Simulation summary

Within MACE-MPA-0 (machine-learned potential), Mn₂CoPt₂Ni (P4mm) (remark: not the ground state) is found to have a frequency of the lowest Γ-point optical mode (negative values denote imaginary frequencies) of 65.24 cm-1.

Within DFT-PBEsol, Sc₂AsSbO₈ (Cmmm) is found to have a frequency of the lowest Γ-point optical mode (negative values denote imaginary frequencies) of 112.3 cm-1.